Calculated properties

* PtHfSe4 (space group P-3m1, No. 164), Sb_Se (next to 3 Pt), 25% Sb-doped: rev-vdW-DF2 near-Fermi-level density of states (DOS, window half-width ≈ 0.4 eV) 0.454 states/eV per atom
* CdK4AsP (space group R3m, No. 160): PET-OMat-S (machine-learned potential) volume 38.2 A^3/atom
* SnCoNb (space group I-4m2, No. 119), O_i^0, (001) biaxial strain ε = -1.5%, 24-atom cell, relative to the pure elements: DFT-PBEsol ΔEf -0.49 eV
* sphalerite zinc monoselenide, (110) surface plane, slab thickness = 12.0 Å: PBEsol+D3(BJ) theoretical bandgap energy 1.93 eV; vs expt.: bulk ZnSe (F-43m): band gap = 2.7 eV (bulk)
* InBNSb (space group P3m1, No. 156), Si_N, (0001) biaxial strain ε∥ = -1.2% (ordered-cell indexing), 25% Si: WC near-Fermi-level density of states (DOS, window half-width ≈ 0.4 eV) 0.177 states/eV per atom
* titanium(III) nitride, slab model of the (110) surface, approx. thickness 8 Å, Zr instead of the outermost Ti: DFT-PBE electron work function 3.27 eV
* FeMn (space group P4/mmm, No. 123), (101) surface plane, slab thickness = 5.9 Å: DFT-PBEsol (remark: doubtful) specific surface energy 3.18 J m⁻²
* Y2ScAlN4 (space group R3m), (11-20) surface, 6.6 Å film: DFT-PBE IP 3.22 eV
* hafnium zirconate (space group P-4m2, No. 115), F_O (next to 2 Hf), 25% F-doped: r2SCAN0 theoretical maximum gap around the Fermi energy 4.408 eV, theoretical energy separation between the highest filled and lowest empty states 0.000 eV
* PdAg2 (space group C2/m): SevenNet-0 (machine-learned potential) E_f -0.06 eV/atom
* WTiGe2Si2 (space group F222, No. 22), (110) surface plane, slab thickness = 6.2 Å: DFT-r2SCAN (remark: doubtful: it includes the strain energy of another functional's geometry) specific surface energy 1.97 J m⁻²
* YHg (space group Pm-3m), (110) surface, 13.0 Å film: DFT-r2SCAN (remark: doubtful) near-Fermi-level density of states (DOS, window half-width ≈ 0.2 eV) 0.700 states/eV per atom
* GaIn3P4 (space group Cm, No. 8), Vac_In^0 (site 1 of 3), 32-atom cell, chemical potentials of the pure elements: MACE-MPA-0+D3(BJ) (machine-learned potential) ΔEf 2.82 eV
* β-trisilicon tetranitride (space group P6_3/m, No. 176), (0001) surface plane, slab thickness = 7.3 Å: DFT (LDA) (remark: doubtful: it includes the strain energy of another functional's geometry) specific surface energy 3.23 J m⁻²; vs expt.: Si3N4 (phase not stated): mean surface energy = 1.8 J/m² (powder, clean, not oxidised)
* GaIn3Se4 (space group Pm, No. 6): MACE-MPA-0+D3(BJ) (machine-learned potential) K0 27 GPa
* Na3LiO2 (space group Pn-3m): mBJ effective mass of electrons 0.57 mₑ